Computed values

Q: What does LAK on r²SCAN geometries give for an O atom (bonded to 1 In, 1 Ga and 1 Zn; 2.87 Å from the defect) at an O vacancy (charge +2; the missing O was bonded to 2 In, 1 Ga and 1 Zn; nearest metals Zn at 1.9 Å, Ga at 2.0 Å, In at 2.3 Å, In at 3.1 Å and In at 3.6 Å) in InGaZnO4 in a low-density amorphous state at 5.24 g/cm³ (remark: such values missed their lab check; a learned potential made the glass; includes a lasting rearrangement of the glass)?
A: The ¹⁷O NMR quadrupolar coupling parameter C_Q is 4.42 MHz.

Q: What does r²SCAN give for an O atom (bonded to 3 In and 1 Ga; 3.65 Å from the defect) at an O vacancy holding two H (charge +2; as one H on metal and a hydroxyl; the missing O was bonded to 3 In; nearest metals In at 2.1 Å, In at 2.5 Å, Zn at 2.8 Å, In at 2.9 Å and Zn at 3.4 Å) in amorphous oxide with a metal composition of In:Ga:Zn = 4:2:3 (remark: such values missed their lab check; a learned potential made the glass)?
A: The ¹⁷O NMR quadrupolar coupling parameter C_Q is 1.30 MHz and the η (EFG) is 0.69.

Task: estimate the HSE06 on r²SCAN geometries result for an O atom (bonded to 3 In and 1 Ga; to 2 In and 1 Ga without the defect; 3.08 Å from the defect) at an O vacancy holding one H (charge +1; as H on metal; the missing O was bonded to 2 In and 1 Ga; nearest metals In at 2.0 Å, In at 2.2 Å, Ga at 2.9 Å, In at 3.3 Å and In at 3.9 Å) in amorphous In-Ga-Zn oxide (In:Ga:Zn = 4:1:1) (remark: such values missed their lab check; a learned potential made the glass; includes a lasting rearrangement of the glass).
Answer: ¹⁷O NMR quadrupolar coupling parameter C_Q -3.44 MHz

Q: What does LAK on r²SCAN geometries give for an O atom (bonded to 2 Ga and 2 Zn; 3.09 Å from the defect) at an O vacancy holding one H (charge +1; as H on metal; the missing O was bonded to 2 In and 1 Ga; nearest metals In at 2.0 Å, In at 2.4 Å, Ga at 2.4 Å, Ga at 3.2 Å and Zn at 3.5 Å) in amorphous In-Ga-Zn oxide (In:Ga:Zn = 3:1:2) (remark: such values missed their lab check; a learned potential made the glass)?
A: The ¹⁷O NMR quadrupolar coupling parameter C_Q is -3.01 MHz.